We ran vdW-DF-cx on TaW₂SnSe₃S₅ (P3m1) (+1.6% biaxial strain in the (0001) plane) (remark: doubtful: the result may owe much to the strain of another method's geometry) and found that its electronic DOS in a window of about ±0.4 eV centered on the Fermi energy is 0.316 states/eV per atom.
We ran DFT (PBEsol) on Ti₂Si₃C₅ (R3m) (+1.2% biaxial strain in the (0001) plane) and found that its mean atomic volume is 12 A^3/atom.
We ran PBE+U on KLiFeO₂ (Cccm) and found that its mean atomic volume is 14 A^3/atom.
When KLaTiNbO6 (F-43m) (at 2.5 GPa) is calculated with AM05, the calculated band-gap energy is 0.0 eV.